| Formula | Symmetry | Method | Lowest zone-center optical phonon frequency (negative if imaginary) [cm⁻¹] | Average ε_∞ | Orientationally averaged refractive index in the long-wavelength limit | Birefringence Δn (n_e − n_o) |
|---|---|---|---|---|---|---|
| SrBePH | P3m1 | DFT (PBEsol) | 195.6 | 8.640 | 2.939 | -0.122 |